r2SCAN meta-GGA run on alpha-Ga4GeO8 [C2/m], +2.25% shear strain between [010] and [001] finished: mean nearest-neighbour distance = 1.853 Å, shortest bond length from O to its first coordination sphere = 1.824 Å, largest O–ligand distance in the first coordination shell = 2.080 Å
DFT (PBE) run on MgSiAs2 [Pna21], on the lattice of MgSiP2 finished: mean nearest-neighbour distance = 2.348 Å, average As-site bond length (4 nearest neighbors) = 2.411 Å
DFT (PBE) run on tetragonal Mn3Fe3Sn2N2 [#115], +1.6% biaxial strain parallel to (100), zero out-of-plane strain finished: mean nearest-neighbour distance = 2.132 Å, shortest bond length from Fe to its first coordination sphere = 1.955 Å, largest Fe–ligand distance in the first coordination shell = 1.986 Å
DFT (PBEsol) run on cubic FeSi [#198], using the RuSi cell parameters finished: mean nearest-neighbour distance = 2.341 Å, average Fe-site bond length (13 nearest neighbors) = 2.684 Å
DFT (PBEsol) run on Al3As2Sb [P3m1], on the lattice of Ga3As2Sb finished: mean nearest-neighbour distance = 2.481 Å, average Al-site bond length (4 nearest neighbors) = 2.521 Å
DFT (PBE) run on SnSi2Ge3 [I-4m2], +1.2% shear strain between [100] and [001] finished: mean nearest-neighbour distance = 2.481 Å, shortest bond length from Ge to its first coordination sphere = 2.449 Å, largest Ge–ligand distance in the first coordination shell = 2.632 Å
r2SCAN meta-GGA run on cubic Zn [#220] finished: mean nearest-neighbour distance = 2.657 Å, cell parameter a = 5.681 Å, average Zn-site bond length (8 nearest neighbors) = 2.657 Å
DFT (PBEsol) run on orthorhombic La2IrAuSi2 [#44], +3% uniaxial deformation along [100], cell otherwise fixed finished: mean nearest-neighbour distance = 2.660 Å, shortest bond length from Au to its first coordination sphere = 2.501 Å, largest Au–ligand distance in the first coordination shell = 2.515 Å
PBE+D3(BJ) run on W3MoS8 [P-6m2], +0.75% shear strain between [1-100] and [0001] finished: mean nearest-neighbour distance = 2.405 Å, shortest bond length from W to its first coordination sphere = 2.407 Å, largest W–ligand distance in the first coordination shell = 2.408 Å
DFT (PBE) run on InAlNSb [R3m], on the lattice of InGaNSb finished: mean nearest-neighbour distance = 2.180 Å, mean first-shell distance at the Al site = 1.870 Å
DFT (PBE) run on GaBP2 [P-4m2], on the lattice of InBP2 finished: mean nearest-neighbour distance = 2.214 Å, average Ga-site bond length (4 nearest neighbors) = 2.426 Å
DFT (PBEsol) run on NiW [Pmm2], -1.5% biaxial strain in the (001) plane, other dimensions held finished: mean nearest-neighbour distance = 2.524 Å, shortest bond length from Ni to its first coordination sphere = 2.479 Å, largest Ni–ligand distance in the first coordination shell = 2.999 Å